Relaxed structures from a DFT study of interstitial Al at the 90° Shockley partial in Si (Fd-3m)

They can include metastable forms and reference structures, such as a clean host or a free molecule. Learned potentials proposed many of the starting structures, and made any amorphous part.

The defect in the dipole's cell (AlSi576, net moment 1 μB), relaxed in r2SCAN:
577
Lattice="18.8433 -18.9121 -0.0004 21.0148 18.9121 -0.0003 0 0 15.3992" pbc="T T T"
Si 16.479 -12.983 0.033
Si 23.093 -12.994 0.045
Si 18.69 -12.2 0.033
Si 25.264 -12.157 0.041
Si 11.941 -9.841 0.024
Si 7.477 -6.656 0.045
Si 9.707 -5.786 0.043
Si 30.773 3.394 0.035
Si 30.745 5.808 0.028
Si 32.974 6.674 0.033
Si 26.266 9.045 0.004
Si 21.794 9.842 0.001
Si 28.502 9.859 0.025
Si 15.172 12.172 0.016
Si 21.759 12.203 0.031
Si 17.351 12.993 0.022
Si 23.973 12.992 0.042
Si 21.019 -16.156 0.09
Si 16.59 -15.341 0.064
Si 9.693 -3.371 0.066
Si 31.818 -2.914 0.058
Si 5.07 -2.752 0.101
Si 38.017 -0.394 0.123
Si 35.793 0.418 0.133
Si 35.402 2.768 0.06
Si 8.655 2.899 0.13
Si 4.351 3.565 0.097
Si 17.258 15.342 0.059
Si 23.875 15.352 0.079
Si 19.435 16.153 0.071
Si 2.489 0.398 0.173
Si 4.745 -0.396 0.252
Si 31.478 -0.618 0.351
Si 9.092 0.62 0.533
Si 29.281 -0.625 1.385
Si 11.358 0.631 1.432
Si 15.731 -0.394 1.701
Si 19.861 -3.567 1.847
Si 26.424 -3.57 1.85
Si 13.144 -3.47 1.827
Si 28.647 -2.863 1.79
Si 22.088 -2.784 1.848
Si 15.44 -2.74 1.829
Si 22.339 -0.448 1.846
Si 17.989 0.394 1.775
Si 18.289 2.741 1.83
Si 11.781 2.912 1.789
Si 13.994 3.602 1.81
Si 14.057 5.941 1.847
Si 15.304 -9.831 1.924
Si 21.951 -9.848 1.924
Si 28.525 -9.793 1.872
Si 17.531 -9.058 1.917
Si 24.148 -9.038 1.916
Si 30.729 -6.756 1.864
Si 17.548 -6.699 1.881
Si 24.162 -6.693 1.886
Si 32.92 -5.973 1.947
Si 19.775 -5.921 1.879
Si 26.37 -5.913 1.867
Si 13.088 -5.848 1.879
Si 24.631 0.305 1.916
Si 25.027 2.703 1.911
Si 20.529 3.541 1.851
Si 27.346 3.505 1.867
Si 20.641 5.9 1.879
Si 27.394 5.906 1.905
Si 16.265 6.706 1.871
Si 22.877 6.686 1.895
Si 29.647 6.664 1.947
Si 9.694 6.802 1.865
Si 16.284 9.051 1.903
Si 22.908 9.051 1.921
Si 29.63 9.056 1.949
Si 11.903 9.833 1.869
Si 25.139 9.839 1.93
Si 18.483 9.85 1.915
Si 18.445 12.205 1.948
Si 17.711 -16.145 2.004
Si 19.907 -15.353 2.008
Si 13.129 -12.992 1.96
Si 19.797 -12.997 1.966
Si 15.348 -12.197 1.953
Si 21.994 -12.201 1.964
Si 10.832 -9.008 1.951
Si 10.833 -6.61 1.956
Si 6.322 -5.889 1.976
Si 32.863 -3.642 1.999
Si 6.248 -3.517 2.014
Si 35.006 -2.768 1.988
Si 8.467 -2.649 2.027
Si 32.04 2.7 1.965
Si 5.448 2.766 2.033
Si 34.244 3.555 1.977
Si 7.576 3.661 2.042
Si 7.516 5.993 1.972
Si 25.112 12.211 1.961
Si 20.644 12.997 1.96
Si 20.542 15.354 1.997
Si 22.738 16.147 2.011
Si 1.423 -0.404 2.095
Si 34.787 -0.404 2.068
Si 32.584 0.375 2.138
Si 39.031 0.406 2.077
Al 27.177 0.847 2.146
Si 5.813 0.419 2.202
Si 8.091 -0.312 2.391
Si 12.371 -0.303 3.426
Si 14.662 0.408 3.603
Si 29.373 0.373 3.585
Si 12.022 -2.645 3.745
Si 19.034 -0.408 3.715
Si 21.271 0.4 3.743
Si 15.001 2.751 3.727
Si 10.78 3.761 3.739
Si 18.632 -9.856 3.849
Si 25.23 -9.824 3.846
Si 20.843 -9.073 3.845
Si 14.19 -9.029 3.847
Si 27.428 -9.045 3.799
Si 14.202 -6.655 3.81
Si 20.853 -6.722 3.81
Si 27.422 -6.724 3.792
Si 29.633 -6.004 3.781
Si 16.45 -5.9 3.803
Si 23.061 -5.936 3.807
Si 29.618 -3.683 3.751
Si 23.119 -3.594 3.78
Si 16.537 -3.54 3.762
Si 25.328 -2.856 3.786
Si 18.79 -2.76 3.77
Si 21.61 2.743 3.773
Si 28.631 2.694 3.753
Si 17.225 3.538 3.757
Si 23.876 3.53 3.796
Si 17.331 5.894 3.791
Si 23.991 5.896 3.811
Si 10.786 6.066 3.779
Si 13.003 6.75 3.776
Si 19.548 6.693 3.806
Si 26.243 6.678 3.821
Si 13.002 9.072 3.791
Si 19.578 9.052 3.835
Si 15.201 9.842 3.832
Si 21.794 9.841 3.848
Si 21.02 -16.156 3.942
Si 16.574 -15.352 3.923
Si 16.466 -12.993 3.888
Si 23.092 -12.995 3.895
Si 18.679 -12.212 3.886
Si 25.264 -12.158 3.89
Si 11.959 -9.813 3.875
Si 7.48 -6.655 3.896
Si 9.709 -5.786 3.894
Si 9.696 -3.371 3.917
Si 31.749 -2.816 3.897
Si 35.378 2.762 3.927
Si 30.879 3.508 3.881
Si 4.351 3.565 3.948
Si 30.798 5.886 3.878
Si 33.012 6.717 3.885
Si 26.266 9.057 3.853
Si 28.505 9.859 3.877
Si 15.167 12.177 3.869
Si 21.76 12.202 3.88
Si 17.344 13.002 3.877
Si 23.975 12.991 3.891
Si 17.248 15.355 3.917
Si 23.877 15.351 3.93
Si 19.427 16.158 3.929
Si 5.072 -2.752 3.951
Si 25.739 -0.554 3.961
Si 31.53 -0.459 4.041
Si 37.962 -0.395 4.013
Si 2.495 0.399 4.026
Si 35.706 0.405 4.049
Si 8.655 2.899 3.98
Si 4.749 -0.396 4.102
Si 9.095 0.62 4.383
Si 27.945 -0.63 5.121
Si 11.362 0.631 5.281
Si 28.497 -2.875 5.612
Si 15.726 -0.396 5.559
Si 17.98 0.392 5.637
Si 11.783 2.912 5.639
Si 27.317 3.435 5.648
Si 28.523 -9.794 5.722
Si 30.728 -6.768 5.702
Si 17.546 -6.701 5.735
Si 24.119 -6.74 5.739
Si 26.324 -6.008 5.728
Si 13.084 -5.853 5.731
Si 19.774 -5.918 5.733
Si 26.342 -3.698 5.707
Si 19.863 -3.561 5.703
Si 13.142 -3.473 5.68
Si 22.088 -2.763 5.706
Si 15.438 -2.743 5.682
Si 22.298 -0.411 5.672
Si 24.508 0.396 5.696
Si 18.286 2.739 5.681
Si 24.988 2.716 5.695
Si 20.526 3.541 5.699
Si 13.996 3.601 5.66
Si 27.372 5.833 5.713
Si 14.058 5.94 5.696
Si 20.642 5.9 5.727
Si 16.266 6.704 5.719
Si 22.878 6.687 5.739
Si 9.693 6.802 5.715
Si 16.285 9.048 5.75
Si 11.903 9.824 5.713
Si 13.113 -13.004 5.82
Si 19.79 -13.006 5.818
Si 15.336 -12.207 5.811
Si 21.986 -12.216 5.815
Si 21.934 -9.869 5.776
Si 15.299 -9.838 5.778
Si 17.527 -9.062 5.771
Si 24.126 -9.071 5.77
Si 10.823 -9.021 5.803
Si 10.829 -6.618 5.808
Si 6.323 -5.889 5.827
Si 32.9 -5.945 5.78
Si 32.831 -3.601 5.821
Si 34.979 -2.754 5.843
Si 34.214 3.537 5.849
Si 7.516 5.993 5.822
Si 29.621 6.634 5.795
Si 29.62 9.036 5.802
Si 22.908 9.052 5.768
Si 18.484 9.85 5.763
Si 25.138 9.843 5.78
Si 18.445 12.205 5.795
Si 25.113 12.213 5.812
Si 20.645 12.995 5.809
Si 20.541 15.352 5.846
Si 17.708 -16.149 5.856
Si 19.903 -15.359 5.859
Si 6.25 -3.517 5.864
Si 8.469 -2.649 5.877
Si 1.427 -0.406 5.942
Si 39.037 0.405 5.927
Si 31.992 2.699 5.855
Si 5.449 2.766 5.883
Si 7.576 3.661 5.892
Si 22.739 16.144 5.861
Si 34.576 -0.411 5.97
Si 32.264 0.342 6.101
Si 5.815 0.419 6.052
Si 8.094 -0.312 6.241
Si 12.37 -0.304 7.279
Si 27.77 0.334 7.304
Si 14.66 0.408 7.459
Si 27.416 -6.748 7.65
Si 29.618 -6.013 7.598
Si 29.595 -3.694 7.551
Si 23.154 -3.557 7.635
Si 16.533 -3.545 7.616
Si 18.789 -2.76 7.626
Si 25.364 -2.77 7.615
Si 12.021 -2.646 7.596
Si 19.04 -0.407 7.577
Si 25.55 -0.408 7.609
Si 21.28 0.402 7.608
Si 28.367 2.642 7.601
Si 21.615 2.747 7.62
Si 15.001 2.751 7.579
Si 17.225 3.537 7.608
Si 23.886 3.533 7.625
Si 10.782 3.762 7.589
Si 17.332 5.893 7.64
Si 10.787 6.067 7.629
Si 13.005 6.75 7.625
Si 26.246 6.653 7.649
Si 13.002 9.072 7.639
Si 16.468 -12.994 7.74
Si 23.091 -12.999 7.747
Si 18.68 -12.21 7.738
Si 25.262 -12.164 7.743
Si 11.932 -9.853 7.726
Si 18.636 -9.851 7.701
Si 25.226 -9.833 7.699
Si 14.17 -9.053 7.698
Si 20.848 -9.063 7.697
Si 27.426 -9.063 7.658
Si 7.478 -6.659 7.746
Si 14.191 -6.672 7.662
Si 20.863 -6.707 7.664
Si 16.442 -5.908 7.655
Si 23.072 -5.91 7.661
Si 9.707 -5.789 7.745
Si 30.721 3.37 7.742
Si 30.721 5.789 7.734
Si 23.988 5.896 7.659
Si 19.55 6.692 7.655
Si 32.955 6.66 7.738
Si 26.268 9.039 7.692
Si 19.579 9.051 7.684
Si 15.199 9.848 7.67
Si 21.795 9.84 7.697
Si 28.501 9.855 7.726
Si 15.161 12.186 7.699
Si 21.761 12.201 7.729
Si 17.341 13.001 7.721
Si 23.975 12.99 7.742
Si 21.02 -16.159 7.792
Si 16.573 -15.353 7.775
Si 9.695 -3.373 7.767
Si 31.743 -2.865 7.765
Si 5.073 -2.753 7.8
Si 37.943 -0.4 7.838
Si 35.377 2.76 7.78
Si 8.656 2.9 7.829
Si 4.351 3.562 7.798
Si 17.242 15.354 7.759
Si 23.878 15.351 7.779
Si 19.422 16.155 7.772
Si 2.496 0.397 7.874
Si 35.678 0.398 7.869
Si 4.751 -0.396 7.951
Si 31.262 -0.587 8.107
Si 9.097 0.621 8.233
Si 28.995 -0.615 9.047
Si 11.361 0.632 9.132
Si 15.729 -0.396 9.414
Si 30.721 -6.758 9.538
Si 26.41 -3.591 9.534
Si 13.141 -3.476 9.531
Si 28.621 -2.889 9.482
Si 15.437 -2.743 9.534
Si 22.343 -0.398 9.536
Si 17.986 0.393 9.495
Si 18.291 2.741 9.532
Si 11.783 2.914 9.489
Si 20.532 3.542 9.55
Si 27.266 3.484 9.541
Si 13.997 3.602 9.511
Si 14.059 5.942 9.546
Si 21.948 -9.851 9.625
Si 15.295 -9.843 9.626
Si 28.525 -9.8 9.578
Si 17.525 -9.061 9.621
Si 24.143 -9.044 9.619
Si 17.548 -6.699 9.585
Si 24.155 -6.702 9.586
Si 32.91 -5.977 9.63
Si 13.081 -5.856 9.582
Si 19.778 -5.911 9.585
Si 26.358 -5.929 9.565
Si 19.875 -3.553 9.555
Si 22.105 -2.75 9.559
Si 24.577 0.405 9.556
Si 24.964 2.742 9.563
Si 20.642 5.901 9.578
Si 27.343 5.859 9.585
Si 29.602 6.625 9.649
Si 16.267 6.706 9.566
Si 22.879 6.687 9.59
Si 9.695 6.797 9.569
Si 22.909 9.05 9.619
Si 16.285 9.052 9.592
Si 11.9 9.832 9.556
Si 18.485 9.848 9.611
Si 25.142 9.83 9.625
Si 18.444 12.203 9.641
Si 17.711 -16.148 9.703
Si 19.906 -15.355 9.707
Si 13.101 -13.018 9.665
Si 19.797 -12.999 9.667
Si 15.327 -12.212 9.657
Si 21.993 -12.204 9.665
Si 10.817 -9.028 9.653
Si 10.826 -6.623 9.658
Si 6.322 -5.892 9.676
Si 32.847 -3.648 9.67
Si 6.249 -3.519 9.713
Si 34.982 -2.762 9.687
Si 8.467 -2.651 9.726
Si 31.968 2.66 9.688
Si 5.451 2.765 9.733
Si 34.19 3.524 9.688
Si 7.577 3.66 9.742
Si 7.517 5.991 9.673
Si 29.614 9.03 9.652
Si 25.114 12.204 9.659
Si 20.645 12.992 9.657
Si 20.541 15.349 9.691
Si 22.737 16.144 9.707
Si 1.419 -0.407 9.783
Si 34.624 -0.413 9.815
Si 39.024 0.403 9.758
Si 5.819 0.418 9.899
Si 32.343 0.316 9.952
Si 8.095 -0.313 10.089
Si 12.369 -0.303 11.129
Si 28.051 0.31 11.109
Si 14.659 0.41 11.31
Si 29.649 -3.726 11.427
Si 12.019 -2.646 11.445
Si 19.06 -0.405 11.432
Si 25.759 -0.402 11.393
Si 28.407 2.646 11.443
Si 15.003 2.754 11.429
Si 10.781 3.76 11.441
Si 18.642 -9.845 11.549
Si 25.231 -9.824 11.547
Si 14.171 -9.051 11.547
Si 20.856 -9.053 11.545
Si 27.425 -9.043 11.503
Si 14.193 -6.67 11.511
Si 20.88 -6.695 11.511
Si 27.422 -6.721 11.492
Si 29.638 -6.033 11.466
Si 16.445 -5.906 11.505
Si 23.093 -5.891 11.507
Si 16.538 -3.543 11.466
Si 23.192 -3.536 11.478
Si 18.796 -2.757 11.476
Si 25.415 -2.743 11.461
Si 21.309 0.402 11.467
Si 21.61 2.751 11.48
Si 17.229 3.54 11.459
Si 23.873 3.542 11.493
Si 17.333 5.897 11.491
Si 23.98 5.902 11.52
Si 10.788 6.064 11.481
Si 19.553 6.69 11.508
Si 26.235 6.666 11.52
Si 13.002 6.754 11.473
Si 19.579 9.049 11.534
Si 13 9.078 11.485
Si 15.203 9.835 11.522
Si 21.024 -16.156 11.638
Si 16.571 -15.351 11.617
Si 16.469 -12.991 11.585
Si 23.095 -12.994 11.595
Si 18.682 -12.205 11.584
Si 25.265 -12.158 11.591
Si 11.934 -9.851 11.575
Si 7.477 -6.66 11.596
Si 9.705 -5.789 11.594
Si 9.693 -3.373 11.617
Si 31.794 -2.897 11.617
Si 5.071 -2.754 11.648
Si 35.375 2.757 11.618
Si 30.739 3.377 11.586
Si 4.354 3.566 11.646
Si 30.729 5.793 11.58
Si 32.959 6.663 11.585
Si 26.263 9.048 11.553
Si 21.798 9.832 11.552
Si 28.5 9.854 11.577
Si 15.169 12.167 11.551
Si 21.761 12.195 11.579
Si 17.345 12.997 11.569
Si 23.976 12.985 11.588
Si 17.248 15.349 11.604
Si 23.877 15.347 11.625
Si 19.427 16.154 11.619
Si 37.965 -0.397 11.687
Si 2.5 0.399 11.711
Si 35.711 0.4 11.714
Si 8.655 2.899 11.68
Si 4.752 -0.397 11.794
Si 31.368 -0.613 11.938
Si 9.093 0.62 12.083
Si 29.15 -0.581 12.951
Si 11.357 0.631 12.982
Si 28.66 -2.854 13.329
Si 15.732 -0.396 13.261
Si 17.991 0.393 13.342
Si 11.783 2.912 13.339
Si 28.524 -9.791 13.423
Si 30.734 -6.77 13.403
Si 17.557 -6.694 13.433
Si 24.168 -6.688 13.434
Si 13.081 -5.854 13.43
Si 19.789 -5.905 13.431
Si 26.373 -5.906 13.416
Si 26.446 -3.563 13.389
Si 13.14 -3.474 13.378
Si 19.892 -3.546 13.4
Si 15.436 -2.742 13.381
Si 22.129 -2.743 13.401
Si 22.428 -0.397 13.371
Si 24.703 0.394 13.369
Si 18.292 2.742 13.386
Si 24.99 2.737 13.409
Si 20.535 3.538 13.412
Si 27.288 3.468 13.386
Si 13.995 3.606 13.359
Si 14.057 5.947 13.396
Si 20.643 5.898 13.436
Si 27.358 5.85 13.438
Si 16.266 6.707 13.418
Si 9.693 6.803 13.416
Si 16.284 9.051 13.448
Si 11.904 9.824 13.415
Si 17.719 -16.143 13.545
Si 13.11 -13.014 13.511
Si 19.802 -12.994 13.513
Si 15.335 -12.208 13.504
Si 21.998 -12.198 13.512
Si 15.301 -9.838 13.474
Si 21.955 -9.844 13.473
Si 17.531 -9.056 13.468
Si 10.82 -9.025 13.501
Si 24.15 -9.033 13.467
Si 10.826 -6.621 13.506
Si 32.925 -5.994 13.485
Si 6.32 -5.889 13.525
Si 32.882 -3.67 13.522
Si 35.007 -2.765 13.54
Si 31.984 2.662 13.531
Si 34.204 3.528 13.533
Si 7.516 5.993 13.522
Si 29.612 6.628 13.496
Si 22.883 6.674 13.459
Si 22.91 9.043 13.479
Si 29.617 9.032 13.501
Si 18.485 9.847 13.461
Si 25.138 9.836 13.483
Si 18.446 12.201 13.49
Si 25.111 12.209 13.512
Si 20.646 12.992 13.505
Si 20.543 15.349 13.539
Si 19.912 -15.349 13.553
Si 6.246 -3.517 13.562
Si 8.465 -2.65 13.576
Si 1.441 -0.405 13.626
Si 39.061 0.41 13.596
Si 5.448 2.766 13.583
Si 7.575 3.661 13.591
Si 22.74 16.143 13.555
Si 34.675 -0.411 13.664
Si 5.809 0.418 13.75
Si 32.405 0.321 13.778
Si 8.088 -0.312 13.94
Si 12.367 -0.303 14.976
Si 28.082 0.314 15.016
Si 14.655 0.41 15.154
Si 27.426 -6.718 15.341
Si 29.641 -6.026 15.321
Si 29.657 -3.715 15.277
Si 16.538 -3.541 15.31
Si 23.191 -3.538 15.329
Si 18.796 -2.758 15.316
Si 25.416 -2.746 15.318
Si 12.02 -2.645 15.294
Si 19.079 -0.408 15.269
Si 25.765 -0.402 15.318
Si 21.341 0.391 15.293
Si 21.627 2.738 15.337
Si 28.437 2.667 15.31
Si 14.999 2.754 15.276
Si 17.223 3.541 15.308
Si 10.781 3.761 15.288
Si 17.329 5.898 15.342
Si 10.787 6.067 15.328
Si 13.003 6.753 15.327
Si 13.002 9.076 15.344
Si 18.646 -9.842 15.397
Si 25.232 -9.823 15.395
Si 20.859 -9.052 15.393
Si 14.177 -9.045 15.394
Si 27.426 -9.041 15.352
Si 14.196 -6.665 15.358
Si 20.881 -6.696 15.36
Si 16.447 -5.904 15.35
Si 23.095 -5.893 15.356
Si 23.906 3.495 15.361
Si 23.999 5.872 15.386
Si 19.547 6.694 15.358
Si 26.248 6.659 15.372
Si 19.577 9.053 15.386
Si 15.203 9.838 15.38
